DFT results

crystal & case & functional & remark & length of the newly formed Ta–O bond in the product [angstrom] & length of the newly formed H–O bond in the product [angstrom] \\
\hline
hydroxylated m-HfO2(-111) (2.3 terminal OH nm⁻², 2.3 bridging OH nm⁻²) & reaction O-TaCl4* + H2O → O-TaCl3(OH)* + HCl (co-reactant's ligand exchange; following O-H* + TaCl5 → O-TaCl4* + HCl; the grafted Ta is bonded to two O of the surface), slab area 1.31 nm² per cell & r²SCAN+rVV10 & the reference surface relaxed to a lower form; the surface rearranged as it relaxed & 2.00 & 0.96 \\